Simulation summary

Formula  Symmetry  Method  Result  lab value
barium gold germanide (BaAuGe)  P63/mmc  r²SCAN+rVV10  calculated band gap 0.00 eV  -
barium monoxide  P63mc  CAM-B3LYP  calculated band gap 6.42 eV  BaO (Fm-3m): band gap = 4.2 eV (single crystal)
Ir4Cd4AlB  C2/m  DFT (PBEsol)  elastic Debye temperature 278.0 K  -
zirconium platinum silicide (ZrPt6Si4)  P-6m2  optB88-vdW  volume 15.7 Å³ per atom  -